Simulation summary

- Hg2OS (Cm, monoclinic): r²SCAN0 theoretical E_gap 0.8 eV
- wurtzite GaP (P63mc): PET-OMAD-S (machine-learned potential) isotropic aggregate VS 3.268 km s⁻¹, Debye temperature ΘD from the average sound velocity 397.6 K [experiment: GaP (F-43m): transverse speed of sound = 3.75 km/s; GaP (zincblende, F-43m): Debye temperature = 445 K]
- TaCo2In (Fm-3m, cubic): r²SCAN magnetic moment 0.5 μB/atom
- Hf6MoWCo4 (I4/mmm), on the lattice of Al6MoWCo4: MS2 electronic DOS in a window of about ±0.4 eV centered on the Fermi energy 0.837 states/eV per atom
- Hf2N2S (P-3m1), +2.25% uniaxial strain along [0001], other dimensions held: PBE0 theoretical E_gap 2.4 eV
- Sc2ZnGa (P4/mmm, tetragonal): rev-vdW-DF2 theoretical E_gap 0.0 eV
- LaScPt2Zn (I-4m2): GGA-PBEsol C33 178.3 GPa, C44 11.76 GPa, Poisson's ratio (Voigt–Reuss–Hill average) 0.416, longitudinal wave velocity of the polycrystalline aggregate 3.643 km s⁻¹, isotropic aggregate VS 1.381 km s⁻¹, Debye temperature ΘD from the average sound velocity 171.2 K
- SrRh2Zn (R-3m, rhombohedral): vdW-DF-cx mean atomic volume 21 Å³ per atom
- ZrAuIn2 (P4/mmm, tetragonal): MACE-MPA-0 (machine-learned potential) compression modulus 97 GPa
- CrMn2Ni (P4/mmm, tetragonal), +1.5% uniaxial strain along [100]: PBEsol+SOC (remark: doubtful) theoretical E_gap 0.0 eV
- Ga5AlN6 (Pmm2, orthorhombic): HSEsol+SOC theoretical E_gap 3.3 eV
- Cd3HgZn2Te6 (P3m1, trigonal), at 0.5 GPa: GGA-PBEsol (remark: without LO-TO splitting) maximum zone-center phonon frequency (no LO-TO splitting) 190 cm-1